Crystal, Symmetry, Theory, Remark, Formation energy per atom [eV atom⁻¹]
LaBrI₂, "Cmcm, #63", r²SCAN+D4, doubtful: it includes the strain energy of another functional's geometry, -2.20
Ca2PtNi3, R-3m, r2SCAN meta-GGA, -, -0.41
Cd₂ZnSTe₂, "Cm, #8", PET-OMAD-S (machine-learned potential), -, -0.47
MgRuIrSn, "F4̄3m, #216", HSE06 hybrid DFT, -, -0.45
ZrSn₂S₂Se₄, "P3m1, #156", HSE06+D3(BJ), -, -0.89
CsRbGeCl4, I4mm, DFT (PBEsol), -, -1.57
InAl5, Pmmm, PET-OMat-S (machine-learned potential), doubtful: it relaxed to a cell whose proportions differ from the given one's by over 8%, 0.08
MgY2In, Fm-3m, DFT-LDA, -, -0.41
BiSbNb₂O₈, "Cm, #8", DFT-LDA, -, -2.53
BaCdPt₂In, "F222, #22", OFR2, -, -0.67
Cs3NbO2S2, Imm2, DFT (PBEsol), -, -1.75
MgSb₂, "I4₁22, #98", optB86b-vdW, -, -0.18
Ta₄Rh₃Au₅, "Cm, #8", r²SCAN-L, -, -0.14
Sr2Zn3Al5, P-4m2, GAM, -, 0.23
CdIn₂Se₂Te₂, "C2, #5", PET-MAD-S 1.6 (machine-learned potential), -, -0.62
Na₃Au₂I, "P4/mmm, #123", r2SCAN meta-GGA, -, -0.60